According to DFT-r2SCAN, Ni substituting for Ru at the Σ3 (112)[1-10] symmetric tilt grain boundary in CsCl-type RuAl (solute coverage 1.15 atoms/nm²) (remark: not checked against measurements; the solute's site lies off the boundary plane) has a ΔE_seg, most stable site, referenced to the like site in bulk RuAl (negative for binding) of 0.00 eV.